Simulation summary

formula & case & theory & remark & passivation reaction energy at the midgap Fermi level of amorphous In$_{3}$GaZn$_{2}$O$_{8}$, chemical potential set by F$_{2}$ molecules (negative if exothermic) [eV] & passivation energy relative to HF less 1/2 H$_{2}$, E$_{F}$ at midgap of amorphous In$_{3}$GaZn$_{2}$O$_{8}$ (negative if exothermic) [eV] \\
\hline
an O vacancy with added F near the interface of amorphous Al2O3 on amorphous In3GaZn2O8 & 0.4 Å into the amorphous In3GaZn2O8 from interface 1 & r²SCAN & one site in one model; a lower structure may be missing; not checked against measurements & -3.19 & -0.37 \\